Formula & System & Functional & Remark & Shear domain wall thickness in the FK model [nm] \\
\hline
untwisted (0°) bilayer GaS under in-plane interlayer translation from AbbA BccB to AbbA CaaC & ε_biaxial = -4%, registry given bottom first, anions in caps & LDA & the same calculation in r2SCAN+rVV10 missed its lab check & 4.98 \\
untwisted (0°) bilayer GaSe under in-plane interlayer translation from AbbA BccB to AbbA CaaC & ε_biaxial = -2%, registry given bottom first, anions in caps & LDA & the same calculation in r2SCAN+rVV10 missed its lab check & 4.59 \\
a bilayer of GaSe-type Ga2SSe (S-Ga-Ga-Se from the bottom) on GaSe-type Ga2SSe (Se-Ga-Ga-S from the bottom) sliding from AbbA BccB to AbbA CaaC stacking & sites lettered from the bottom, anions in capitals & optB86b-vdW & the same calculation in r2SCAN+rVV10 missed its lab check; sensitive to the choice of valence shells & 4.02 \\
parallel MoSi2N4 bilayer sliding from AbBcBbA BcCaCcB to AbBcBbA CaAbAaC stacking & P⊥ = 2 GPa, sites bottom → top, anions uppercase & rev-vdW-DF2 & the same calculation in r2SCAN+rVV10 missed its lab check & 5.77 \\